Mo4S4Se3Te [Cm], Te_i^{0}, 24-atom cell by HSE06+D3(BJ) → calculated widest band gap in the vicinity of the Fermi level 0.290 eV, calculated occupied-unoccupied gap 0.290 eV
Ca2HfPbO6 [P21/c], (010) surface, 11.6 Å film by HSE06 → average nearest-neighbor distance ⟨d_NN⟩ 2.095 Å, film thickness t from the outermost nuclear positions 10.77 Å, minimum nearest-neighbour distance 1.933 Å
Pd3PtSi8 [C2/m] by MACE-MPA-0 (machine-learned potential) → ΔH_f -0.30 eV/atom
AgIn [P6/mmm] by OFR2 → electronic density of states near the Fermi level (within about 0.2 eV) 0.382 states/eV per atom
RuRh4Pt4, (100) film, about 8 Å thick (on the ordered crystal's own axes) by HISS → electronic density of states near the Fermi level (within about 0.2 eV) 0.741 states/eV per atom
Sr2LaIr6Si6 [Fmmm] by PBEsol (remark: doubtful: it relaxed to a cell whose proportions differ from the given one's by over 8%) → ΔH_f -0.96 eV/atom
Cu5SbAs2Se8 [P1], middle pair by PBEsol (remark: doubtful: the reference from which the result counts may be unsound) → pair interaction energy E_int (negative values indicate attraction) -0.865 eV
Ni, W_Ni, 1 in 27 by r2SCAN (remark: doubtful) → electronic density of states near the Fermi level (within about 0.4 eV) 1.129 states/eV per atom, net spin magnetization integrated over the cell 16.08 μ_B
Sr3LiPd3 [Cmcm] by optB88-vdW → electronic density of states near the Fermi level (within about 0.4 eV) 0.430 states/eV per atom
MgMn4ZnSe6 [Amm2] by PBEsol+DMFT → largest long-lived d-shell local moment in the paramagnetic state 4.824 μ_B, largest instantaneous d-electron local moment 4.842 μ_B
MgYPt4Al2(11-20) surface [R-3m], 4.3 Å film by r2SCAN → electron work function 4.25 eV
MgCdHg3Te5 [Cm], As_Te (next to 3 Cd and 1 Hg), 1 in 15 by optB88-vdW (remark: doubtful: it includes the strain energy of another functional's geometry) → substitutional energy 1.13 eV
Rb2CaSn2Se4(010) surface [C2/m], 8.3 Å film by r2SCAN → calculated E_g 1.40 eV
ordered Ge0.4Si0.6 [C2/c] by N12-SX → calculated E_g (direct) 2.026 eV
RbTl2F7(100) surface [Cmmm], 3.4 Å film by HSE06 → EA 6.17 eV
K2Pd2CoS4 [Fmmm], (110) surface, 5.3 Å film by MACE-MPA-0 (machine-learned potential) → specific surface energy 0.62 J/m2